Calculated properties

* Zn₂AsBr (space group P4̄m2, no. 115): TASK (remark: doubtful) hole mass (harmonic mean over directions) 0.419 m_e
* Rb₄OBrI (space group I4mm, no. 107): optB88-vdW (remark: doubtful) hole mass (harmonic mean over directions) 1.150 m_e
* HfPd2O6 (space group P-31m): AK13 (remark: doubtful) hole mass (harmonic mean over directions) 1.585 m_e
* BaSrAgAuO₄ (space group P1̄, no. 2): OFR2 (remark: doubtful) hole mass (harmonic mean over directions) 1.539 m_e
* ordered Ba₀.₅Ca₀.₅HN (space group I4₁md, no. 109): r2SCAN (remark: doubtful) hole mass (harmonic mean over directions) 0.900 m_e
* BClBrI (space group P2₁/m, no. 11): r2SCAN+D3(BJ) (remark: doubtful) hole mass (harmonic mean over directions) 2.659 m_e
* Ca₃Li₂Zn₂P₄ (space group P3̄m1, no. 164): LDA hole mass (harmonic mean over directions) 0.266 m_e
* LiZrRuP (space group F-43m): r2SCAN hole mass (harmonic mean over directions) 0.637 m_e
* LiCdAlS₃ (space group Cm, no. 8): PBEsol (remark: doubtful) hole mass (harmonic mean over directions) 1.133 m_e
* PbGe₃O₈ (space group R3̄, no. 148): HISS+SOC (remark: doubtful) hole mass (harmonic mean over directions) 1.566 m_e
* SrH₂CdO₂Cl₂ (space group P3m1, no. 156): PBEsol (remark: doubtful) hole mass (harmonic mean over directions) 2.781 m_e
* AlSiTe (space group R3̄m, no. 166): TASK hole mass (harmonic mean over directions) 0.375 m_e
* Mn2GeSe4 (space group I-42m): PBEsol (remark: doubtful) hole mass (harmonic mean over directions) 1.305 m_e
* Sr2ScPO6 (space group Fm-3m): TASK (remark: doubtful) hole mass (harmonic mean over directions) 1.227 m_e
* CsPSSe₂ (space group Immm, no. 71): r2SCAN+SOC hole mass (harmonic mean over directions) 1.028 m_e
* NaCa₂PO (space group P4/mmm, no. 123): PBEsol hole mass (harmonic mean over directions) 0.223 m_e, shear modulus (Hill average) 50.54 GPa, Young's modulus (Hill average) 120.7 GPa, elastic constant C11 146.6 GPa, elastic constant C12 39.83 GPa